First-principles data

molybdenum (space group Im3̄m), H_i–P_Mo defect pair, 108-site supercell, 4.21 Å apart, sharing 1 host neighbour, H beside 4 Mo by DFT-r2SCAN -> displacement of P from the ideal lattice site 0.02 Å